Simulation summary

## Na2Li2CaBi2 in R-3m, (11-20) slab, 7.4 Å film
HSE06 hybrid DFT results
calculated smallest direct gap: 0.937 eV

## TaTi5 in P6/mmm
r2SCAN meta-GGA results
volume: 17.2 Å³ per atom

## Co2Ge3O8 in C2/m, (100) surface, 9.5 Å film
DFT (PBEsol) results
largest spin moment on one atom: 2.503 μB

## ZrSnS2Se2 in Cm
r2SCAN meta-GGA results
remark: doubtful: it includes the strain energy of another functional's geometry
formation energy: -1.02 eV per atom